| formula | space group | method | result |
|---|---|---|---|
| ClMoO₄Sc | C2/m | r2SCAN | main component Vzz of the EFG tensor at Sc -1.95 ×10²¹ V/m²; electric field gradient asymmetry η at the scandium nucleus 0.28; magnitude of the Sc quadrupole coupling constant 10.4 MHz; frequency of the uppermost Sc NQR line 2.21 MHz; main component Vzz of the EFG tensor at Mo 1.37 ×10²¹ V/m²; electric field gradient asymmetry η at the molybdenum nucleus 0.61 |
| NaMgSb | P4/nmm | r2SCAN+rVV10 | main component Vzz of the EFG tensor at Na -0.14 ×10²¹ V/m²; electric field gradient asymmetry η at the sodium nucleus 0.00; magnitude of the Na quadrupole coupling constant 0.352 MHz; frequency of the uppermost Na NQR line 0.176 MHz; main component Vzz of the EFG tensor at Mg 0.082 ×10²¹ V/m²; electric field gradient asymmetry η at the magnesium nucleus 0.00 |
| PtTe2 | R-3m | r2SCAN+rVV10 | main component Vzz of the EFG tensor at Te -5.02 ×10²¹ V/m²; electric field gradient asymmetry η at the tellurium nucleus 0.01 |
| Br₄SnSr | P2/m | r2SCAN+rVV10 | main component Vzz of the EFG tensor at Sr 2.45 ×10²¹ V/m²; electric field gradient asymmetry η at the strontium nucleus 0.29; magnitude of the Sr quadrupole coupling constant 18.1 MHz; frequency of the uppermost Sr NQR line 3.00 MHz; main component Vzz of the EFG tensor at Sn 2.54 ×10²¹ V/m²; electric field gradient asymmetry η at the tin nucleus 0.04 |
| MoO2ICl | Cc | r2SCAN+rVV10 | main component Vzz of the EFG tensor at Mo -18.6 ×10²¹ V/m²; electric field gradient asymmetry η at the molybdenum nucleus 0.17; magnitude of the Mo quadrupole coupling constant 9.89 MHz; frequency of the uppermost Mo NQR line 2.95 MHz; main component Vzz of the EFG tensor at I -39.6 ×10²¹ V/m²; electric field gradient asymmetry η at the iodine nucleus 0.07 |
| Mo₃VW | Cmcm | r2SCAN | main component Vzz of the EFG tensor at V -0.16 ×10²¹ V/m²; electric field gradient asymmetry η at the vanadium nucleus 0.03; magnitude of the V quadrupole coupling constant 0.204 MHz; frequency of the uppermost V NQR line 0.044 MHz; main component Vzz of the EFG tensor at W 2.25 ×10²¹ V/m²; electric field gradient asymmetry η at the tungsten nucleus 0.17 |
| Ag₂Cs₂S₄Ti | P4₂/mcm | r2SCAN+rVV10 | main component Vzz of the EFG tensor at Ti -1.35 ×10²¹ V/m²; electric field gradient asymmetry η at the titanium nucleus 0.00; magnitude of the Ti quadrupole coupling constant 8.08 MHz; frequency of the uppermost Ti NQR line 1.73 MHz; main component Vzz of the EFG tensor at S 4.63 ×10²¹ V/m²; electric field gradient asymmetry η at the sulfur nucleus 0.56 |
| CaLaNiRh | Amm2 | r2SCAN | main component Vzz of the EFG tensor at Rh 5.55 ×10²¹ V/m²; electric field gradient asymmetry η at the rhodium nucleus 0.94 |
| Ni₉Sn₂V | P4/mmm | r2SCAN | main component Vzz of the EFG tensor at V 1.05 ×10²¹ V/m²; electric field gradient asymmetry η at the vanadium nucleus 0.00; magnitude of the V quadrupole coupling constant 1.32 MHz; frequency of the uppermost V NQR line 0.283 MHz; main component Vzz of the EFG tensor at Sn 1.19 ×10²¹ V/m²; electric field gradient asymmetry η at the tin nucleus 0.00 |
| O₆SrTa₂ | P3̄1m | r2SCAN | main component Vzz of the EFG tensor at Sr -1.50 ×10²¹ V/m²; electric field gradient asymmetry η at the strontium nucleus 0.00; magnitude of the Sr quadrupole coupling constant 11.1 MHz; frequency of the uppermost Sr NQR line 1.85 MHz; main component Vzz of the EFG tensor at Ta 3.20 ×10²¹ V/m²; electric field gradient asymmetry η at the tantalum nucleus 0.00 |
| Nb14RhIr | Cmmm | r2SCAN | main component Vzz of the EFG tensor at Rh 8.38 ×10²¹ V/m²; electric field gradient asymmetry η at the rhodium nucleus 0.58 |
| GaInMg₅ | C2/c | r2SCAN | main component Vzz of the EFG tensor at In 14.6 ×10²¹ V/m²; electric field gradient asymmetry η at the indium nucleus 0.33; magnitude of the In quadrupole coupling constant 272 MHz; frequency of the uppermost In NQR line 44.9 MHz; main component Vzz of the EFG tensor at Ga 8.32 ×10²¹ V/m²; electric field gradient asymmetry η at the gallium nucleus 0.25 |